Calculated properties

| Formula | Symmetry | Case | Functional | Remark | Result |
|---|---|---|---|---|---|
| (001) BaTeS₃ surface | Pnma, #62 | outermost layer S, subsurface Ba | r2SCAN+rVV10 | - | isotropic surface stress f (tensile positive) 0.0 N/m |
| (100) Co₂HfAl surface | Fm3̄m, #225 | outermost layer a half-occupied layer of Co, subsurface HfAl | DFT (r2SCAN) | - | isotropic surface stress f (tensile positive) 2.9 N/m |
| (100) Hf₃Si₂ surface | P4/mbm, #127 | outermost layer Hf, subsurface Si | DFT (r2SCAN) | - | vacuum work function 3.35 eV |
| Zn5Te4S | Imm2 | (010) surface, ending in Te over Zn and ZnS, from the bulk band edges | hybrid DFT (HSE06) | - | ionization potential (IP) 5.57 eV |
| Pb₃ZrTi₂O₉ | Pmm2, #25 | Eu_Pb defect, Wyck. 1a, frac. coords. 0 0 0 | r2SCAN with HSE06 band edges | - | (+/0) charge transition level above the VBM 1.72 eV; (+/0) charge transition level below the CBM 1.67 eV |
| (211̄) Y₇ScO₁₂ surface | C2/c, #15 | outermost layer 3 O, subsurface 2 O, from the bulk band edges | DFT (r2SCAN) | - | ionization potential (IP) 6.18 eV |
| (110) Ir₄Si₅ surface | P2₁/m, #11 | outermost layer Si, subsurface Si and 3 Si | DFT (r2SCAN) | - | vacuum work function 4.80 eV |
| Ba₄Zr₃TiO₁₂ | I4mm, #107 | Vac_O defect, Wyck. 2a, frac. coords. 0 0 -0.0 | r2SCAN with HSE06 band edges | further charges may be stable; By its imaginary polar vibration the perfect crystal would distort at 0 K, and these numbers are for the undistorted form | E_ZPL (hole capture, initial charge +1) 3.80 eV; Franck–Condon shift for hole capture at charge +1 1.10 eV; average phonon energy ⟨ħω⟩ for hole trapping at a defect of charge +1 76 meV; lower limit on the Huang–Rhys factor for hole capture by a center of charge +1 14.5; classical activation energy for non-radiative capture of a hole by the defect with charge +1 1.65 eV; free-to-bound emission peak (radiative hole capture, initial q = +1) 2.70 eV |